Calculated properties

## 2H-AlN, defect pair of a Ca substitutional on Al and an O substitutional on N, charge 0, atom: O with 3 Al at 1.86 to 1.88 Å and 1 Ca at 2.21 Å, part of the defect
PBEsol ΔSCF on r2SCAN geometries results
remark: such values missed their lab check
core-level O 1s binding-energy shift (relative to O on N's site at charge +1): -1.02 eV

## monoclinic HfO2 (P21/c), La on Hf's site next to interstitial Cu, net spin 0 μB at charge +2 and 1 μB at charge +1, in a metastable form at charge +1
r2SCAN results
remark: such values missed their lab check
emission width at 0 K (electron capture at charge +2): 0.54 eV

## Eu-doped polar orthorhombic ZrO<sub>2</sub> (Pca2₁) with Eu on 12.5% of cation sites and charge-compensating vacancies on 3.12% of O sites, fully relaxed, single Zr<sub>28</sub>Eu<sub>4</sub>O<sub>62</sub> SQS
HSE06 results
remark: not checked against measurements; a more distorted form of the stress-free polar phase is lower
Hill bulk modulus: 198 GPa
Hill shear modulus: 88 GPa

## pseudomorphic Al0.25Ga0.75N on GaN(0001), Ga atom (bonded to 3 N at 1.93 Å; 2.0 Å from the defect's centre; 6.2 Å into the GaN from the interface at the Ga face (0001) of GaN) at an N vacancy (charge +1; 6.2 Å into the GaN from the interface at the N face (000-1) of GaN) in a stack
HSE06 results
remark: one small model of the interface; the alloy is an ordered stand-in
intrinsic-atomic-orbital (IAO) charge of Ga (ground state): 0.69 e

## wurtzite GaN, defect pair of a Fe substitutional on Ga and a Sc substitutional on Ga, charge +1, spin 2, about C1 symmetry, nucleus: N with 1 Fe at 1.94 Å and 3 Ga at 1.96 to 1.97 Å, 1.94 Å from the atom with the most spin, mean of 2 alike
HSE06 results
net p spin on the atom (in its PAW sphere): 0.098 electrons

## amorphous SiO<sub>2</sub> with a surface OH density of 4.1 nm⁻², reaction O-H* + O-InEt2* → (O)2InEt* + C2H6 (later ligand exchange; following O-H* + InEt3 → O-InEt2* + C2H6; the grafted In is bonded to one O and one OH of the surface), lateral cell size 1.45 nm²
HSE06-D3(BJ)//r2SCAN+rVV10 with a ωB97M-V cluster correction results
remark: not checked against measurements; one patch of a glass that a learned potential made
reaction energy (to the separated products): 0.06 eV
reaction energy (to the adsorbed products, before desorption): -0.22 eV
desorption energy of the gaseous product: 0.29 eV

## otherwise clean Ge(001)-(2×1) surface, reaction SiHCl2* → SiHCl* + Cl* (decomposition of an adsorbed fragment; the group's Cl moves to a surface Ge atom that is bonded to its site, and its Si atom bonds to a surface Ge atom that is bonded to its site) at neighbouring atoms of two dimers in one row (Ge-SiHCl2 and Ge-H), lateral cell area of 2.56 nm²
r2SCAN+rVV10 results
remark: not checked against measurements; a state with two lone dangling bonds may have a lower, spin-polarized form; the reference surface relaxed to a lower form
reaction energy: 0.34 eV

## hydroxylated hexagonal La<sub>2</sub>O<sub>3</sub>(0001) (10.0 OH/nm²), surface O atom (bonded to O and 5 La; 3.5 Å below the adsorbate-free surface's top heavy atom) beside reacted ClF3 (split into ClF2 (on La) and F (on La)), 0.83 nm⁻² coverage
HSE06 ΔSCF on r2SCAN+rVV10 geometries results
remark: its lab check passed, but had no case like this; one of several forms of this termination; the surface is metastable, as it has a lower form; the substrate's O line converged slowly; other products may be lower; a little less sure, as it converged slowly
core-level O 1s binding-energy shift (relative to the substrate's own line): 3.15 eV